the negatively charged NV defect in cubic SiC with germanium in the cap position and tin in the side and back positions at a strain of (0%, +2%, +2%) was studied in VASP (PBE), where its zero-field splitting D equals 1709 MHz, its rhombic zero-field splitting equals 57.1 MHz, its isotropic hyperfine coupling of ¹³C at C1 equals 102 MHz and its dipolar coupling constant b for ¹³C on site C1 equals 18.1 MHz.
Within VASP (PBE), NV⁻ in diamond with cap Si+Si at (+2, +2, 0)% strain is found to have a zero-field splitting D of 2395 MHz, a rhombic zero-field splitting of 545 MHz, an isotropic hyperfine coupling of ¹³C at C1 of 84.4 MHz and a dipolar coupling constant b for ¹³C on site C1 of 29.2 MHz.